monoclinic Ba5Ru2O9(O2) (C2/c, no. 15)
functional: r2SCAN meta-GGA
compression modulus: 92 GPa